Q: What does r2SCAN+D4 give for Ga1 In1 S1 Se2 in Cc?
A: The hole effective mass (harmonic mean over directions) is 0.519 m₀.

Task: estimate the PBEsol result for As1 K1 Na2 in Fm-3m.
Answer: hole effective mass (harmonic mean over directions) 0.186 m₀, shear modulus (VRH average) 14.19 GPa, VRH Young's modulus 35.29 GPa, C11 37.60 GPa and C12 15.57 GPa

Q: What does HSE12s give for As1 Ga1 N3 Sc3 in P3m1 (remark: doubtful: the gap is so narrow that the bands may be inverted)?
A: The hole effective mass (harmonic mean over directions) is 0.697 m₀.

Task: estimate the AM05 result for half-Heusler TiIrSb in F-43m.
Answer: hole effective mass (harmonic mean over directions) 0.581 m₀, shear modulus (VRH average) 69.28 GPa, VRH Young's modulus 183.4 GPa, C11 255.7 GPa and C12 132.8 GPa

Q: What does PBEsol+SOC give for Cu2 Ni1 O4 Si1 in P2/m?
A: The hole effective mass (harmonic mean over directions) is 1.776 m₀, the largest local spin magnetic moment μ_spin is 1.485 μB and the max. abs. orbital moment on a single atom is 0.125 μB.

Task: estimate the r2SCAN result for P1 Rb1 Zn1 in P4/nmm (remark: doubtful).
Answer: hole effective mass (harmonic mean over directions) 0.503 m₀

Q: What does r2SCAN give for Bi1 Mg4 Sb3 Sr2 in Amm2 (remark: doubtful)?
A: The hole effective mass (harmonic mean over directions) is 0.327 m₀.

Task: estimate the r2SCAN result for ordered Mg1.5Zn0.5TiO4 in R-3m.
Answer: hole effective mass (harmonic mean over directions) 1.524 m₀

Q: What does HSE06 give for InHHfF6 in P1 (remark: doubtful)?
A: The hole effective mass (harmonic mean over directions) is 6.519 m₀.

Q: What does vdW-DF3-opt2 give for Al2 Mg1 Se4 in I-4 (remark: doubtful)?
A: The hole effective mass (harmonic mean over directions) is 0.498 m₀.

Task: estimate the r2SCAN+D3(BJ) result for At1 Br3 Hg2 in Cm (remark: doubtful).
Answer: hole effective mass (harmonic mean over directions) 1.038 m₀

Task: estimate the r2SCAN+D4 result for ordered Mg0.25Cd0.75S0.25Te0.75 in R3m.
Answer: hole effective mass (harmonic mean over directions) 0.276 m₀